Computed values

Al2As2InSb in Imm2, No. 44 | HSE06@PBE | theoretical electronic band gap 0.91 eV
Co4GePt in P-6m2 | MACE-MPA-0 (machine-learned potential) | incompressibility 209 GPa